Formula, Space group, System, Theory, "ΔEc vs rutile TiO2 (HSE06, most stable face) [eV]", Hole barrier height from rutile TiO2 (HSE06) [eV], Limiting carrier injection barrier from rutile TiO2 (HSE06) [eV]
AuGaO2, P63/mmc, "(10-10)-oriented surface, against: TiO2", "band alignment (HSE06, as a correction to r2SCAN+rVV10)", 0.48, -2.81, -2.81